First-principles data

| compound | functional | remark | result |
|---|---|---|---|
| ZnWO4 (010) (wolframite structure)/Tl (0001) interface | r2SCAN+rVV10 | - | film–substrate separation 2.61 Å |
| crystalline Ti3TaC4 on amorphous Al2O3 with 4.5 O/nm² between them | r²SCAN | a learned potential made the glass | workfunction of the detached gate metal 4.806 eV |
| orthorhombic Pd2B (101) on TiO2 (101) (I4_1/amd) | r2SCAN+rVV10 | this method failed a lab check: work of separation | W_sep 0.92 J/m² |
| Sb (0001) contact to monolayer PdSe2 | r2SCAN+rVV10 | - | unrelaxed interfacial cleavage energy 0.308 J/m²; vertical separation dz at the interface 2.983 Å; contact work function 4.422 eV; vacuum level with the sheet relative to that without it 0.151 eV |